Calculated properties

| crystal | symmetry | system | method | result |
|---|---|---|---|---|
| Ta5MoN6 | P-62m | - | r2SCAN meta-GGA | electrical resistivity at 300 K 29 μΩ-cm |
| AlZn2Ca | R-3m, #166 | at the lattice parameters of CaCu2Al | HSE12 | computed E_gap 0.0 eV |